| Compound | Symmetry | System | Method | Electronic density of states near the Fermi level (within about 0.2 eV) [states/eV per atom] | Mean carrier speed at the Fermi energy [10⁵ m/s] |
|---|---|---|---|---|---|
| PdIn2 | R-3m, rhombohedral | in the AgIn2 lattice | DFT-PBEsol | 0.435 | 8.386 |